When Zr₃ScO in No. 221 is calculated with r²SCAN, the ΔSC is 1.1 meV, the superconducting gap spread is 61 %, the superconducting London penetration depth is 64 nm, the SC coherence length (ξ) is 37 nm, the γ (with electron-phonon mass enhancement) is 22 mJ/(K² mol of formula units) and the density of states at the Fermi level for both spins is 1.04 per eV per atom. We ran r2SCAN+rVV10 and r2SCAN on DyCsS₂ in No. 166 and found that its dimensionless Fröhlich coupling strength for electrons is 1.85, its binding energy of the electron polaron is 63 meV, its electron-polaron mass m_pol is 0.69 m_0, its αh is 2.40, its Eb (hole polaron) is 81 meV and its polaron mass for holes is 1.4 m_0. We ran r²SCAN on Cu3P11 in Cm and found that its dimensionless Fröhlich coupling strength for electrons is 0.039, its binding energy of the electron polaron is 1.1 meV, its electron-polaron mass m_pol is 0.48 m_0, its αh is 0.039, its Eb (hole polaron) is 1.1 meV and its polaron mass for holes is 0.43 m_0. When Zn₄ZrSc₅ in No. 123 is calculated with r²SCAN, the highest phonon energy ħω_max is 31 meV.